With hybrid DFT (HSE06), we obtain for Al$_7$As$_6$Sb [R3m, no. 160] a theoretical direct gap E$_g$,dir of 1.585 eV.
Calculations on MgSe$_2$ [R$\bar{3}$m, no. 166] ((0001) biaxial strain, ε$_∥$ = +3.6%, ε$_⊥$ = 0) with DFT-PBEsol yield an average DOS within approximately ±0.2 eV of the Fermi level of 0.107 states/eV per atom, an elastic strain energy of 18.97 meV atom⁻¹ and a mean in-plane stress (negative in compression) of 3.188 GPa.
With DFT (r2SCAN), we obtain for Sr$_2$Li$_2$CoO$_2$S$_2$ [I4/mmm, no. 139] an average volume per atom of 16.1 Å³ per atom.
With r2SCAN+D3(BJ), we obtain for Ti$_2$Mo$_2$S$_5$Te$_3$ [P3m1, no. 156] a lowest optical phonon frequency at Γ (imaginary shown as negative) of 16.07 cm^-1.
Calculations on MgS [P63mc] with DFT (r2SCAN) yield a lowest optical phonon frequency at Γ (imaginary shown as negative) of 47.45 cm^-1, an average lattice thermal conductivity at room temperature of 28.66 W m⁻¹ K⁻¹, an in-plane (⊥ c) lattice thermal conductivity at room temperature of 31.86 W m⁻¹ K⁻¹, a κ$_L$ along the c axis at room temperature of 22.27 W m⁻¹ K⁻¹ and an isotropic average of the lattice thermal conductivity tensor at room temperature in the absence of isotopic disorder of 30.28 W m⁻¹ K⁻¹.
With hybrid DFT (HSE06), we obtain for Ta$_2$Nb$_3$W [Cm, no. 8] an average volume per atom of 17.6 Å³ per atom.
With MACE-MPA-0 (machine-learned potential), we obtain for ScAu$_4$ [I4/m, no. 87] a lowest optical phonon frequency at Γ (imaginary shown as negative) of 60.58 cm^-1.
Calculations on Mo$_2$IrSi$_3$ [P4/mmm, no. 123] with r2SCAN-L yield an enthalpy of formation of -0.12 eV atom⁻¹.